Computed values

We ran rev-vdW-DF2 on iridium monoboride in Cmcm and found that its nearest-neighbour B-B distance is 2.290 Å, its closest B-Ir contact is 2.106 Å and its nearest-neighbour Ir-Ir distance is 2.811 Å.